r2SCAN+D4 run on As2SSe2 [R-3m] finished: CBM effective mass = 0.15 m_e
DFT (PBEsol) run on ordered Mg0.8Zn0.2O [R-3m, #166] finished: CBM effective mass = 0.36 m_e